DFT results

Task: estimate the r²SCAN+D4 result for Ba2La2Ag2SeS5 (#8) (remark: doubtful: it includes the strain energy of another functional's geometry).
Answer: heat of formation -1.94 eV atom⁻¹

Task: estimate the DFT-r2SCAN result for Ga3AlPAs3 (#25) (+1.5% uniaxial strain along [010]) (remark: without LO-TO splitting).
Answer: highest phonon wavenumber at q = 0 (without LO–TO splitting) 416 cm^-1